## aqueous oxidation of the Si-Si bond of Si(OSiH3)3-SiH3 (a cluster model of silicon under its native oxide) by H2O2, 3 further explicit waters, etchant at 1 mol/L, one-step oxidation
PBE0-D3(BJ)/SMD//B3LYP-D4 results
remark: this method missed its lab check
Gibbs free energy barrier at 25 °C (largest rise from the reactants or any preceding minimum): 98.5 kJ mol⁻¹
lg(k/s⁻¹) per bond from Eyring theory at 25 °C and c(etchant) = 1 mol/L: -4.5

## aqueous cleavage of the Si-F bond of Si(OSiH3)(OH)2-F (a cluster model of fluorinated SiO2) by OH⁻, 3 further explicit waters, etchant at 1 mol/L, associative path
ωB97M-V/SMD//B3LYP-D4 results
remark: this method missed its lab check
Gibbs free energy barrier at 25 °C (largest rise from the reactants or any preceding minimum): 50.1 kJ mol⁻¹
lg(k/s⁻¹) per bond from Eyring theory at 25 °C and c(etchant) = 1 mol/L: 4.0
common logarithm of the per-bond second-order rate constant k_2 in L mol⁻¹ s⁻¹ (Eyring theory, 25 °C, infinite dilution): 8.4

## water-induced Si–O bond scission in aqueous Si(OH)3-OSi(OH)3 (a molecular model of SiO2), no further explicit waters, etchant at 1 mol/L, associative path
r2SCAN-D4/SMD//B3LYP-D4 results
remark: this method missed its lab check
Gibbs free energy barrier at 25 °C (largest rise from the reactants or any preceding minimum): 129.6 kJ mol⁻¹
log10 of the pseudo-first-order Eyring rate constant per bond in s⁻¹ at 25 °C in pure water: -9.9

## wet-etch step in which aqueous F⁻ breaks the Ge-H bond of the germanium model cluster Ge(GeH3)2(OH)-H, 3 further explicit waters, etchant at 1 mol/L, direct path with no adduct
LC-ωPBE-D3(BJ)/SMD//B3LYP-D4 results
remark: this method missed its lab check; rough, as its top isn't a saddle; ωB97M-V's barriers for Ge and SiGe are far above those from measured etch rates
Gibbs free energy barrier at 25 °C (largest rise from the reactants or any preceding minimum): 156.8 kJ mol⁻¹
lg(k/s⁻¹) per bond from Eyring theory at 25 °C and c(etchant) = 1 mol/L: -14.7

## water-induced Si–Ge bond scission in aqueous Si(OH)3-GeH3 (a molecular model of SiGe), 3 further explicit waters, in pure water, associative path
PBE0-D3(BJ)/SMD//B3LYP-D4 results
remark: this method missed its lab check; ωB97M-V's barriers for Ge and SiGe are far above those from measured etch rates
Gibbs free energy barrier at 25 °C (largest rise from the reactants or any preceding minimum): 76.4 kJ mol⁻¹
log10 of the pseudo-first-order Eyring rate constant per bond in s⁻¹ at 25 °C in pure water: -0.6

## Si-N cleavage reaction in the SiN_x wet etch by aqueous H3PO4 (model cluster Si(NH2)2F-NHSiH3), no further explicit waters, etchant at 1 mol/L, an alternative to the lowest path found, associative path
PBE0-D3(BJ)/SMD//B3LYP-D4 results
remark: this method missed its lab check; ωB97M-V's Si-N barriers are far below those from measured etch rates
Gibbs free energy barrier at 25 °C (largest rise from the reactants or any preceding minimum): 49.3 kJ mol⁻¹

## attack by H2O2, with retention of its O–O bond, that ruptures the Y–O bond of an Y(OH)F(H2O)-OY(OH)2(H2O) cluster representing Y2O3 in aqueous medium, 3 further explicit waters, etchant at 1 mol/L, a path on which the metal first binds the new group
ωB97M-V/SMD//B3LYP-D4 results
remark: this method missed its lab check; the metal has fewer neighbors than in many solids, so may react far more easily than its film; the metal may hold too few waters; ωB97M-V's barriers on metals are below measured ones; forms with a further bridge, which can be much lower, were left out
Gibbs free energy barrier at 25 °C (largest rise from the reactants or any preceding minimum): 42.0 kJ mol⁻¹
lg(k/s⁻¹) per bond from Eyring theory at 25 °C and c(etchant) = 1 mol/L: 5.4

## aqueous cleavage of the Si-Ge bond of Si(OSiH3)3-GeH3 (a cluster model of SiGe under its native oxide) by water, 3 further explicit waters, in pure water, associative path
LC-ωPBE-D3(BJ)/SMD//B3LYP-D4 results
remark: this method missed its lab check; ωB97M-V's barriers for Ge and SiGe are far above those from measured etch rates
Gibbs free energy barrier at 25 °C (largest rise from the reactants or any preceding minimum): 105.6 kJ mol⁻¹
log10 of the pseudo-first-order Eyring rate constant per bond in s⁻¹ at 25 °C in pure water: -5.7